Task: estimate the DFT (r2SCAN) result for tetragonal InAlN$_2$ (I$\bar{4}$2d).
Answer: mean Bader atomic volume of indium 14.6 Å^3, mean Bader atomic volume of aluminum 3.9 Å^3 and mean Bader atomic volume of nitrogen 16.2 Å^3

Q: What does DFT (r2SCAN) give for Pr2Zn17 (P63/mmc)?
A: The mean Bader atomic volume of praseodymium is 21.0 Å^3 and the mean Bader atomic volume of zinc is 15.4 Å^3.

Q: What does DFT (r2SCAN) give for hexagonal Ni$_{12}$Pd$_2$Ge$_7$ (P$\bar{6}$)?
A: The mean Bader atomic volume of nickel is 11.2 Å^3, the mean Bader atomic volume of palladium is 15.8 Å^3 and the mean Bader atomic volume of germanium is 13.0 Å^3.

Q: What does r²SCAN+rVV10 give for HgSn2Br6 (C2/m)?
A: The mean Bader atomic volume of mercury is 21.5 Å^3, the mean Bader atomic volume of tin is 23.9 Å^3 and the mean Bader atomic volume of bromine is 34.2 Å^3.

Q: What does r²SCAN+rVV10 give for RaAu2F12 (P-4m2)?
A: The mean Bader atomic volume of radium is 27.9 Å^3, the mean Bader atomic volume of gold is 11.4 Å^3 and the mean Bader atomic volume of fluorine is 15.1 Å^3.

Q: What does r²SCAN+U give for monoclinic Cu$_3$CoCl$_2$F$_6$ (C2/m)?
A: The mean Bader atomic volume of copper is 9.8 Å^3, the mean Bader atomic volume of cobalt is 9.8 Å^3, the mean Bader atomic volume of chlorine is 23.7 Å^3 and the mean Bader atomic volume of fluorine is 13.5 Å^3.

Task: estimate the DFT (r2SCAN) result for Cs2ZnSn (Cmcm).
Answer: mean Bader atomic volume of cesium 44.5 Å^3, mean Bader atomic volume of zinc 32.8 Å^3 and mean Bader atomic volume of tin 54.8 Å^3

Task: estimate the DFT (r2SCAN) result for hexagonal PmZn$_3$P$_3$ (P6$_3$/mmc).
Answer: mean Bader atomic volume of promethium 18.4 Å^3, mean Bader atomic volume of zinc 14.5 Å^3 and mean Bader atomic volume of phosphorus 25.7 Å^3

Task: estimate the DFT (r2SCAN) result for monoclinic Sr$_2$PtZnN (P2$_1$/m).
Answer: mean Bader atomic volume of strontium 19.2 Å^3, mean Bader atomic volume of platinum 36.6 Å^3, mean Bader atomic volume of zinc 16.9 Å^3 and mean Bader atomic volume of nitrogen 19.0 Å^3

Q: What does DFT (r2SCAN) give for tetragonal NdB$_4$ (P4/mbm)?
A: The mean Bader atomic volume of neodymium is 17.5 Å^3 and the mean Bader atomic volume of boron is 9.1 Å^3.

Q: What does DFT (r2SCAN) give for monoclinic TiNb (P2$_1$/m)?
A: The mean Bader atomic volume of titanium is 14.4 Å^3 and the mean Bader atomic volume of niobium is 20.9 Å^3.

Q: What does DFT (r2SCAN) give for triclinic Ba$_2$MgZn$_5$ (P1)?
A: The mean Bader atomic volume of barium is 29.9 Å^3, the mean Bader atomic volume of magnesium is 13.0 Å^3 and the mean Bader atomic volume of zinc is 25.6 Å^3.

Q: What does r²SCAN+rVV10 give for monoclinic C$_8$H$_6$O$_3$W (P2$_1$/c)?
A: The mean Bader atomic volume of tungsten is 14.1 Å^3, the mean Bader atomic volume of hydrogen is 6.7 Å^3, the mean Bader atomic volume of carbon is 11.1 Å^3 and the mean Bader atomic volume of oxygen is 18.9 Å^3.

Task: estimate the DFT (r2SCAN) result for Ce6PuCoTl2 (Fm-3m).
Answer: mean Bader atomic volume of cerium 24.1 Å^3, mean Bader atomic volume of plutonium 19.9 Å^3, mean Bader atomic volume of cobalt 20.2 Å^3 and mean Bader atomic volume of thallium 40.2 Å^3

Task: estimate the DFT (r2SCAN) result for cubic Tb$_3$Se$_4$ (I$\bar{4}$3d).
Answer: mean Bader atomic volume of terbium 16.9 Å^3 and mean Bader atomic volume of selenium 28.4 Å^3

Task: estimate the r²SCAN+U result for Li3Ni(PO4)2 (C2/m).
Answer: mean Bader atomic volume of lithium 3.1 Å^3, mean Bader atomic volume of nickel 8.1 Å^3, mean Bader atomic volume of phosphorus 2.8 Å^3 and mean Bader atomic volume of oxygen 13.7 Å^3

Q: What does DFT (r2SCAN) give for tetragonal ZnGa$_5$Al$_4$ (I4)?
A: The mean Bader atomic volume of zinc is 17.2 Å^3, the mean Bader atomic volume of gallium is 21.4 Å^3 and the mean Bader atomic volume of aluminum is 13.8 Å^3.

Task: estimate the r²SCAN+rVV10 result for monoclinic PbS$_3$ (P2$_1$/m).
Answer: mean Bader atomic volume of lead 27.1 Å^3 and mean Bader atomic volume of sulfur 24.9 Å^3

Q: What does DFT (r2SCAN) give for orthorhombic Sc$_4$InS$_2$ (Cmcm)?
A: The mean Bader atomic volume of scandium is 13.6 Å^3, the mean Bader atomic volume of indium is 39.2 Å^3 and the mean Bader atomic volume of sulfur is 25.3 Å^3.

Task: estimate the DFT (r2SCAN) result for CaYCu10 (Pmmm).
Answer: mean Bader atomic volume of calcium 13.2 Å^3, mean Bader atomic volume of yttrium 15.2 Å^3 and mean Bader atomic volume of copper 14.7 Å^3

Q: What does DFT (r2SCAN) give for orthorhombic V$_2$Pd$_2$Pt (Cmmm)?
A: The mean Bader atomic volume of vanadium is 10.0 Å^3, the mean Bader atomic volume of palladium is 17.4 Å^3 and the mean Bader atomic volume of platinum is 18.7 Å^3.

Task: estimate the DFT (r2SCAN) result for Pd4CuAgAu2 (P4/mmm).
Answer: mean Bader atomic volume of palladium 15.5 Å^3, mean Bader atomic volume of copper 11.4 Å^3, mean Bader atomic volume of silver 14.8 Å^3 and mean Bader atomic volume of gold 17.6 Å^3

Q: What does DFT (r2SCAN) give for orthorhombic La$_{12}$SnSi$_5$ (Immm)?
A: The mean Bader atomic volume of lanthanum is 29.4 Å^3, the mean Bader atomic volume of tin is 47.7 Å^3 and the mean Bader atomic volume of silicon is 30.2 Å^3.

Q: What does DFT (r2SCAN) give for YZr2Si2 (P4/mbm)?
A: The mean Bader atomic volume of yttrium is 16.6 Å^3, the mean Bader atomic volume of zirconium is 17.9 Å^3 and the mean Bader atomic volume of silicon is 23.7 Å^3.